{"compound": "ScMoO4", "space_group": "No. 60", "method": "PBE0", "E_g^PBE0 [eV]": 2.09}
{"compound": "PbGe2I6", "space_group": "R-3", "method": "r2SCAN+rVV10", "formation energy from the elements [eV per atom]": -0.44}